First-principles data

At the RPBE//rev-vdW-DF2 level, the dissociation of adsorbed CHNHC into adsorbed CHNC and H on Ir(111) (remark: not checked against measurements) shows a surface reaction energy ΔE, each adsorbate in its own cell of 0.24 eV. According to optB88-vdW//r²SCAN+rVV10, the reaction Si-H* + SiMe3(NMe2) → Si-SiMe3* + HNMe2 (SiMe3(NMe2) = (dimethylamino)trimethylsilane) on Si(110), with one H on each top Si atom (1.25 nm² cell) (remark: not checked against measurements) has a ΔE, separated reactants → adsorbed products of -0.14 eV, a reaction energy between isolated reactants and isolated products of 0.29 eV and a desorption energy of the gaseous by-product of 0.43 eV. According to optB88-vdW//r²SCAN+rVV10, the reaction Hthd → thd* + H* (by O-H scission, with the H going to the surface's N; Hthd = 2,2,6,6-tetramethyl-3,5-heptanedione (enol)) on bare (100) face of TiN (1.78 nm² surface unit cell) (remark: not checked against measurements) has a ΔE, separated reactants → adsorbed products of -1.94 eV. According to optB88-vdW//r²SCAN+rVV10, the reaction [C6H5S]* + Ru(tmm)(CO)3 → [C6H5S]Ru(tmm)(CO)2* + CO (Ru(tmm)(CO)3 = tricarbonyl(trimethylenemethane)ruthenium) at a full inhibitor layer of benzenethiol (bound by PhSH + NH2* → C6H5S* + NH3; 3.4 per nm²) on amorphous Si3N4 with 4.3 NH2 and 4.3 NH per nm² (1.16 nm² cell) (remark: not checked against measurements; its edge-sharing tetrahedra may be unusually reactive; one patch of a glass that a learned potential made; the slab has a lower form) has a ΔE, separated reactants → adsorbed products of 1.85 eV and a reaction energy between isolated reactants and isolated products of 1.99 eV. At the r²SCAN+rVV10//rev-vdW-DF2 level, cyclo[C(C(CH₂)(CH₃))CHCHC(CH₂)CHCH]* → cyclo[C(C(CH)(CH₃))CHCHC(CH₂)CHCH]* + H* on Ru(0001) (remark: not checked against measurements) shows a surface reaction energy ΔE, each adsorbate in its own cell of -0.25 eV. According to r²SCAN+rVV10, the reaction SiH2* → Si* + H2(g) (elimination from an adsorbed fragment; the group's H leaves with one of its own H atoms) bridging the two atoms of one dimer (Ge and Ge) on otherwise bare Si(001)-2×1 with a single-atomic-layer Ge termination (surface cell area 2.36 nm²) (remark: not checked against measurements) has a reaction energy ΔE_r to the isolated products of 1.53 eV, a ΔE(ads. products), pre-desorption reaction energy of 1.46 eV and a desorption energy of the gaseous product of 0.07 eV. At the r²SCAN+rVV10//rev-vdW-DF2 level, the elementary step NH₂CH₂CH₂N* → NHCH₂CH₂N* + H* at the Al/Ni-terminated (110) surface of NiAl (remark: not checked against measurements) shows a surface reaction energy ΔE, each adsorbate in its own cell of -0.02 eV. At the r²SCAN+rVV10//rev-vdW-DF2 level, the dissociation of adsorbed SiI into adsorbed I and adsorbed Si on the Si-terminated Mo₃Si(110) surface (remark: not checked against measurements) shows a surface reaction energy ΔE, each adsorbate in its own cell of -0.35 eV.